Simulation summary

1. W3MoSe8 (Imm2): GFN1-xTB (tight binding) (remark: doubtful) electron effective mass m* 0.72 mₑ